Q: What does r2SCAN+rVV10 give for Nb/InSe monolayer with one upper-face Se monovacancy (one Nb atom, no substrate) (adsorbed from above) (remark: this method missed its lab check)?
A: The height relative to the layer mid-plane (negative below) is 3.11 Å.

Task: estimate the r2SCAN+rVV10 result for single Cd atom on freestanding monolayer 1H-WS$_{2}$ with one W and three adjacent S atoms removed from the upper face (adsorbed from above) (remark: this method missed its lab check).
Answer: height relative to the layer mid-plane (negative below) 1.17 Å

Task: estimate the r2SCAN+rVV10 result for single Zr atom on free-standing monolayer 1H-MoTe$_{2}$ with one Te of the top layer substituted by O (adatom site after deposition from below) (remark: this method missed its lab check).
Answer: height relative to the layer mid-plane (negative below) -3.52 Å

Task: estimate the r2SCAN+rVV10 result for Re adatom on a free-standing 1H-MoSe$_{2}$ monolayer containing a single top-layer Se vacancy (adatom site after deposition from below) (remark: this method missed its lab check).
Answer: height relative to the layer mid-plane (negative below) -3.33 Å